DFT results

crystal  symmetry  system  method  remark  γ_surf [J/m^2]
KFeAgF6(1 0 0) surface  C2  11.8-Å-thick slab  r²SCAN  -  0.38
Sc3VRu4(1 1 0) surface  P4/mmm  10.9-Å-thick slab  GGA-PBEsol  -  2.19
MoPt4(1 0 0) surface  I4/m  9.3-Å-thick slab  HISS  doubtful: it includes the strain energy of another functional's geometry  2.81
V4Cr2Mn3  P-3m1  (11-20) surface, 8.0 Å film  HSE  doubtful: it includes the strain energy of another functional's geometry  3.59
Ta5Sn(0 1 0) surface  Cmmm  20.5-Å-thick slab  r2SCAN+SOC  -  3.13
Y3Cu4Zn2(0 1 0) surface  C2/m  8.5-Å-thick slab  LDA  doubtful: it includes the strain energy of another functional's geometry  1.47
Sc2Pt3Sn(10-10) surface  P-3m1  11.9-Å-thick slab  r²SCAN  -  1.20
ordered InP0.2As0.4Sb0.4(1 0 0) surface  I-4m2  6.6-Å-thick slab  GGA-PBEsol  -  0.53
Mg2ScZn(1 0 0) surface  I4/mmm  11.3-Å-thick slab  r2SCAN+D3(BJ)  doubtful: it includes the strain energy of another functional's geometry  1.35
ordered AgCl0.5Br0.5(1 0 0) surface  Fmm2  11.2-Å-thick slab  AM05  doubtful: it includes the strain energy of another functional's geometry  0.07
Mg4Pt2GaGe(11-20) surface  P-6m2  4.4-Å-thick slab  HSE  doubtful: it includes the strain energy of another functional's geometry  1.12
Hf2TiSiC4  P3m1  (11-20) surface, 6.8 Å film  MACE-MPA-0 (machine-learned potential)  -  1.53
PdGeBi  C2/m  (100) surface, 8.8 Å film  HISS  doubtful: it includes the strain energy of another functional's geometry  0.48
ordered TlCl0.6Br0.4(0 1 0) surface  C2/m  4.4-Å-thick slab  PET-OMat-S (machine-learned potential)  -  0.07
YCuZn(10-10) surface  P-62m  18.3-Å-thick slab  PET-MAD-S 1.6 (machine-learned potential)  -  1.54
KH2MnPO5(1 0 0) surface  Pmn21  8.5-Å-thick slab  r²SCAN  not the ground state  0.58